r2SCAN+rVV10 gives NiPtF$_6$ in No. 148 (-1.5% biaxial strain in the (10-10) plane) a maximum local spin moment of 1.729 μ_B, an E(ε) − E(0) of 1.734 meV/atom and a mean in-plane stress σ$_∥$ (positive = tensile) of -1.584 GPa.
MACE-MPA-0 (machine-learned potential) predicts that BaMnSnSb in Cmcm has a B$_0$ of 39 GPa.
TM gives MgZr$_3$Pt$_2$AgAl$_2$ in No. 38 a density of states within about 0.2 eV of the Fermi energy of 0.405 states/eV per atom.
r2SCAN+rVV10 predicts that Mg$_4$PtAu$_3$Ga$_2$ in No. 5 has a density of states within about 0.4 eV of the Fermi energy of 0.310 states/eV per atom.
DFT (LDA) gives Bi4Se4IBr2Cl in Cm an average volume per atom of 30.6 Å3/atom.
optB86b-vdW gives TeSe$_2$ in No. 5 (+0.8% uniaxial strain along [010]) (remark: doubtful: it relaxed to a cell whose proportions differ from the given one's by over 8%) a frequency of the lowest Γ-point optical mode (negative values denote imaginary frequencies) of 96.82 cm-1.
SOGGA11 gives Sn$_2$GeSe$_3$ in No. 156 (-0.8% biaxial strain in the (11-20) plane) (remark: doubtful: differences from other cells or methods may come from unequal k-meshes, smearings or other settings) a frequency of the lowest Γ-point optical mode (negative values denote imaginary frequencies) of 79.86 cm-1.
r2SCAN+rVV10 predicts that In2Al2P3Sb in R3m has a reciprocal of the direction-averaged inverse hole effective mass of 0.254 m_e.
PBE0 gives Cd$_2$Zn$_3$S$_4$Se in No. 119 a calculated min. direct gap of 2.947 eV, an isotropic shear modulus μ (Hill approximation) of 25.20 GPa, a Young's modulus (Voigt–Reuss–Hill average) of 67.14 GPa, a C$_{11}$ of 108.2 GPa, a C$_{12}$ of 33.90 GPa and a C$_{13}$ of 56.54 GPa.
DFT (LDA) predicts that Be$_5$Hf in No. 191 has a density of states within about 0.2 eV of the Fermi energy of 0.250 states/eV per atom.
DFT-PBEsol predicts that Ta$_2$RhCo in No. 123 (remark: doubtful) has an average electron speed at the Fermi level of 3.770 10⁵ m/s.
MACE-MPA-0 (machine-learned potential) predicts that TiNiGe in No. 62 has a formation enthalpy of -0.68 eV per atom.
DFT-r2SCAN gives Pt$_3$Rh in No. 221 a formation enthalpy of -0.01 eV per atom.
DFT-PBEsol gives Cd$_2$Be$_2$S$_3$Se in No. 160 an average volume per atom of 19.9 Å3/atom.
DFT-r2SCAN gives Sr$_3$Al$_2$As$_4$ in No. 15 (+0.75% biaxial strain in the (100) plane) a lattice parameter along the a axis of 13.48 Å, a cell parameter along the b axis of 10.55 Å, a unit-cell parameter c of 6.903 Å, a density ρ of 4.170 g/cm^3, a mean distance to the closest neighbouring atom of 2.688 Å and a minimum first-shell distance around As of 2.473 Å. In experiments on unstrained Sr3Al2As4 (monoclinic, C2/c), the density is 4.259 g/cm³ (200 K, from X-ray cell).
HISS predicts that MoSeTe in No. 164 (on the lattice of ZrSeTe) has a maximum local spin moment of 2.358 μ_B.